Formula & Symmetry & System & Functional & Remark & Result \\
\hline
MgCuP (110) & F$\bar{4}$3m, cubic & d$_{slab}$ = 6.1 Å & N12-SX & doubtful: it includes the strain energy of another functional's geometry & surface energy γ 0.84 J m⁻² \\
Na3ScF6 & P21/c & (001) surface, 4.1 Å film & r²SCAN+D3(BJ) & - & ionization energy 7.53 eV \\
Mg$_2$ZnO$_3$ (010) & Cmmm, orthorhombic & d$_{slab}$ = 19.1 Å & HSE & - & surface energy γ 0.83 J m⁻² \\
GaBP$_2$ (11$\bar{2}$0) & P3m1, trigonal & d$_{slab}$ = 5.2 Å & HSE & - & ionization energy 5.73 eV \\
Ga$_5$AlPAs$_5$ & Cm, monoclinic & - & r²SCAN & - & lattice parameter along the a axis 17.35 Å; lattice parameter b 3.985 Å; unit-cell edge length c 7.969 Å \\
BaMgZr$_2$O$_6$ & I$\bar{4}$2m, tetragonal & - & r²SCAN & - & hole effective mass (harmonic mean over directions) 1.323 m_0 \\
Ba$_5$Sr$_4$Mg (101) & P4/mmm, tetragonal & d$_{slab}$ = 12.9 Å & vdW-DF-cx & doubtful: it includes the strain energy of another functional's geometry & surface energy γ 0.69 J m⁻² \\
CoFe (110) & Pm$\bar{3}$m, cubic & d$_{slab}$ = 9.9 Å & GGA-PBEsol & - & surface energy γ 2.61 J m⁻² \\
AgIn & P6/mmm & (10-10) surface, 13.1 Å film & GGA-PBEsol & - & surface energy γ 0.59 J m⁻² \\
YAl$_3$O$_6$ & - & (100) film, thickness ≈ 10 Å, indices referred to the ordered cell, In substituted for the outermost Al & HISS & doubtful: the cells may differ in a second way, such as a distortion that only some of them made, so their differences needn't come from the stated change & calculated bandgap 3.67 eV \\
AgGeAsO5 & C2/c & neutral As vacancy, 32-atom cell, from the pure elements & GGA-PBEsol & doubtful: the cell isn't fully relaxed & ΔE$_f$ 6.77 eV \\
Y$_2$ZrAs$_3$ (110) & I4/mmm, tetragonal & d$_{slab}$ = 11.3 Å & r²SCAN+D3(BJ) & doubtful: it includes the strain energy of another functional's geometry & surface energy γ 0.89 J m⁻² \\
Ag2HgGeSSe3 & Cm & Sn substituting for Ge, 1 in 4 & HSE & - & calculated max. energy gap near E$_F$ 0.686 eV; calculated E$_{gap}$ (HOMO-LUMO) 0.686 eV \\
ordered Mg$_{0.5}$Zn$_{0.5}$S$_{0.5}$Se$_{0.5}$ & Cm, monoclinic & Li dopant on a Zn site (next to 1 S and 3 Se), 1/8 substitution & r²SCAN & - & lattice parameter along the a axis 14.95 Å; lattice parameter b 3.947 Å; unit-cell edge length c 7.012 Å; mean distance between the dopant and its 4 nearest neighbours 2.482 Å; ΔV/V (per-atom volumes) 0.035 % \\
In7GaAs8 & I-4m2 & Sn substituting for In (site 3 of 3), 1 in 14 & GGA-PBEsol & - & energy of substitution 0.66 eV \\
molybdenum(VI) dichloride dioxide (MoO$_2$Cl$_2$) & Cc, monoclinic & - & LDA & - & hole effective mass (harmonic mean over directions) 2.217 m_0 \\
MgCdHg3S5 & R3m & - & DD-PBE0 & - & calculated max. energy gap near E$_F$ 1.011 eV; calculated E$_{gap}$ (HOMO-LUMO) 1.011 eV \\
Sc$_3$InC & R$\bar{3}$m, rhombohedral & P dopant on a C site, 1/7 substitution & OFR2 & - & electronic DOS in a window of about ±0.4 eV centered on the Fermi energy 0.291 states/eV per atom \\
beta-As2Te3 & R-3m & Pd substituting for Te (3-fold site), 1 in 21 & rVV10 & - & calculated E$_{gap}$ (HOMO-LUMO) 0.000 eV \\
Mg4Au2Zn & R-3m & neutral Au-on-Mg antisite (11-fold site), 28-atom cell & r²SCAN+D3(BJ) & - & electronic DOS in a window of about ±0.4 eV centered on the Fermi energy 0.290 states/eV per atom \\
Ag4SnSb & P4/mmm & (110) surface, 7.8 Å film & r²SCAN & - & electronic DOS in a window of about ±0.2 eV centered on the Fermi energy 0.410 states/eV per atom \\
KVS2O8 & R-3 & neutral O vacancy (4-fold site), 36-atom cell & HSE & doubtful & calculated max. energy gap near E$_F$ 3.278 eV \\
SrLaCuTe3 & P21/m & (010) surface, 6.6 Å film & r²SCAN+D3(BJ)-ATM & - & surface energy γ 0.74 J m⁻² \\
HfSn$_3$SSe$_7$ & P3m1, trigonal & Sb dopant on a Se site (site 4 of 7), 1/21 substitution & optB88-vdW & doubtful: the moment doesn't fit the electron count, so bands are partly filled on this k-mesh & total spin magnetic moment of the cell 0.748 Bohr magnetons; largest on-site spin moment 0.195 Bohr magnetons \\